{"compound": "V_O with NH added, near the amorphous SiO2/amorphous InGaZnO4 interface", "system": "within non-crystalline InGaZnO4, 6.4 Å from interface no. 1", "method": "r²SCAN", "remark": "one site in one model; a metastable level in HSE06; the glass itself may hold the carrier; the passivant doesn't stay bonded at the defect; includes a wider rearrangement of the stack; an unsure charge correction; the same calculation in HSE06 missed its lab check", "thermodynamic transition level ε(+3/+2) relative to the valence band maximum of amorphous InGaZnO4 [eV]": 1.44, "thermodynamic transition level ε(+2/+1) relative to the valence band maximum of amorphous InGaZnO4 [eV]": 1.13}
{"compound": "missing O atom near the interface of amorphous Al2O3 with amorphous InGaZnO4", "system": "mixed Al/Ga/In coordination (1/1/1), 0.7 Å inside a-InGaZnO4 from interface 2", "method": "HISS", "remark": "one site in one model; a metastable level in HSE06; the same calculation in HSE06 missed its lab check", "thermodynamic transition level ε(+1/0) relative to the valence band maximum of amorphous InGaZnO4 [eV]": 2.38}